A free-standing 2D crystal of orthorhombic HBiSe2O6 [Cmc21, no. 36] (2 layers) was studied in r²SCAN+D3(BJ) (remark: doubtful: the cell may not be fully relaxed), where its cleaving energy equals 0.17 J/m^2. Within r²SCAN+D3(BJ)-ATM, a free-standing 2D crystal of monoclinic Sn4GeS4Se6 [Cm, no. 8] (1 layer) is found to have a cleaving energy of 0.24 J/m^2. A free-standing 2D crystal of monoclinic Hf3Ta2S2Se8 [Cm, no. 8] (2 layers) was studied in r²SCAN+D3(BJ), where its cleaving energy equals 0.40 J/m^2. A sheet of NdTe3 [Cmcm] (1 layer) was studied in rVV10 (remark: doubtful), where its cleaving energy equals 0.43 J/m^2. Within rVV10, a free-standing 2D crystal of monoclinic Hf3Se4Te2 [C2/m, no. 12] (2 layers) is found to have a cleaving energy of 0.39 J/m^2. A free-standing 2D crystal of monoclinic TiMoS4 [Cm, no. 8] (1 layer) was studied in BEEF-vdW, where its cleaving energy equals 0.25 J/m^2. A free-standing 2D crystal of trigonal HfZrTaS6 [P312, no. 149] (1 layer) was studied in r²SCAN+D3(BJ), where its cleaving energy equals 0.38 J/m^2. A free-standing 2D crystal of monoclinic NaH2I [P21/m, no. 11] (2 layers) was studied in HSE06+D3, where its cleaving energy equals 0.09 J/m^2. Within r²SCAN+D3(BJ), a free-standing 2D crystal of monoclinic WSnS4 [C2/m, no. 12] (4 layers) (remark: doubtful) is found to have a cleaving energy of 0.33 J/m^2. A sheet of ZrTi3Te8 [R-3m] (3 layers) was studied in rVV10, where its cleaving energy equals 0.42 J/m^2. A sheet of Sn2Se3Te [Pmn21] (1 layer) was studied in rVV10, where its cleaving energy equals 0.43 J/m^2. Within r²SCAN+D3(BJ), a free-standing 2D crystal of rhombohedral Hf3TiTe8 [R-3m, no. 166] (2 layers) is found to have a cleaving energy of 0.34 J/m^2. Within rVV10, a free-standing 2D crystal of monoclinic IrPS3Se [C2/m, no. 12] (1 layer) is found to have a cleaving energy of 0.38 J/m^2. A free-standing 2D crystal of monoclinic scandium orthotantalate (ScTaO4) [P2/m, no. 10] (3 layers) was studied in r²SCAN+D3(BJ), where its cleaving energy equals 0.34 J/m^2. A free-standing 2D crystal of monoclinic tritin tetraoxide (Sn3O4) [P21/c, no. 14] (2 layers) was studied in rev-vdW-DF2, where its cleaving energy equals 0.32 J/m^2. A free-standing 2D crystal of trigonal La2PbI2 [P-3m1, no. 164] (2 layers) was studied in rVV10, where its cleaving energy equals 0.26 J/m^2. A free-standing 2D crystal of rhombohedral Sb2STe2 [R-3m, no. 166] (2 layers) was studied in r²SCAN+rVV10, where its cleaving energy equals 0.31 J/m^2. A sheet of InGa2Te2Se [Cm] (1 layer) was studied in PET-MAD-S 1.6+D3(BJ) (machine-learned potential), where its cleaving energy equals 0.27 J/m^2. A free-standing 2D crystal of orthorhombic CoC4N2H4Cl2 [Cmmm, no. 65] (2 layers) was studied in rVV10 (remark: doubtful), where its cleaving energy equals 0.34 J/m^2. A free-standing 2D crystal of rhombohedral In2TeS [R3m, no. 160] (3 layers) was studied in rVV10, where its cleaving energy equals 0.36 J/m^2. Within r²SCAN+D3(BJ), a free-standing 2D crystal of monoclinic CoC4N2H8O4 [C2/m, no. 12] (1 layer) is found to have a cleaving energy of 0.48 J/m^2. A free-standing 2D crystal of monoclinic InSb5Te9 [Cm, no. 8] (1 layer) was studied in rVV10, where its cleaving energy equals 0.44 J/m^2. A free-standing 2D crystal of tetragonal HfTe [P4/nmm, no. 129] (3 layers) was studied in rVV10, where its cleaving energy equals 0.61 J/m^2. A free-standing 2D crystal of trigonal Li2PtBr6 [P-31m, no. 162] (2 layers) was studied in MACE-MPA-0+D3(BJ) (machine-learned potential), where its cleaving energy equals 0.19 J/m^2. Within HSE06+D3, a free-standing 2D crystal of orthorhombic AuInTe2 [Pccm, no. 49] (1 layer) is found to have a cleaving energy of 0.23 J/m^2. A free-standing 2D crystal of monoclinic TiSTe [P2/m, no. 10] (1 layer) was studied in r²SCAN+D3(BJ), where its cleaving energy equals 0.42 J/m^2. Within rVV10, a free-standing 2D crystal of monoclinic HfZrS2Te2 [C2/m, no. 12] (1 layer) is found to have a cleaving energy of 0.37 J/m^2. Within rev-vdW-DF2, a sheet of Sb2S2Te [R-3m] (1 layer) is found to have a cleaving energy of 0.33 J/m^2. Within PET-MAD-S 1.6+D3(BJ) (machine-learned potential), a free-standing 2D crystal of monoclinic ZrTeS4 [C2/m, no. 12] (2 layers) is found to have a cleaving energy of 0.34 J/m^2. A free-standing 2D crystal of hexagonal In2SeS [P63mc, no. 186] (1 layer) was studied in HSE06+D3, where its cleaving energy equals 0.19 J/m^2. A sheet of TiMoSe4 [C2/m] (2 layers) was studied in r²SCAN+D3(BJ), where its cleaving energy equals 0.47 J/m^2. Within r²SCAN+rVV10, a free-standing 2D crystal of monoclinic CoAlCl6 [C2, no. 5] (2 layers) is found to have a cleaving energy of 0.23 J/m^2.